DFT results

Within HSEsol, CsAuTe (No. 62) is found to have a computed E$_g$^dir of 2.35 eV, a mass per unit volume of 6.28 g/cm³ and a decomposition energy (negative if stable) of 19 meV per atom.